trigonal HgSeTeZn [P3m1, #156] by DFT-PBE -> formation energy -0.34 eV/atom
zinc-blende Si₀.₅Ge₀.₅ by DFT (r2SCAN) -> formation energy 0.01 eV/atom
Ni3Cu3In2 [R-3m] by DFT-PBEsol (remark: doubtful: it includes the strain energy of another functional's geometry) -> formation energy -0.01 eV/atom
monoclinic N₂TaW [Cm, #8] by DFT-PBE (remark: doubtful: it includes the strain energy of another functional's geometry) -> formation energy -0.39 eV/atom
orthorhombic Ag₃Pd₃Sn₂ [Pmm2, #25] by DFT-PBE -> formation energy -0.24 eV/atom
monoclinic AlGa₇N₆Sb₂ [Pm, #6] by DFT-PBE (remark: doubtful: it includes the strain energy of another functional's geometry) -> formation energy -0.18 eV/atom
Ca2AsI [R-3m] by DFT-PBEsol -> formation energy -1.50 eV/atom
Al4AsPTe3 [P-6m2] by MACE-MPA-0 (machine-learned potential) -> formation energy 0.05 eV/atom
Laves phase Bi₂Cs by DFT-PBEsol -> formation energy -0.33 eV/atom
cubic ordered MgS₀.₅Se₀.₅ [F4̄3m, #216] by DFT-PBE -> formation energy -1.34 eV/atom
Zn4InAlO7 [P63/mmc] by DFT (LDA) (remark: doubtful: it includes the strain energy of another functional's geometry) -> formation energy -1.98 eV/atom
orthorhombic BeSeTeZn [Pmm2, #25] by PBE+D3(BJ) -> formation energy -0.30 eV/atom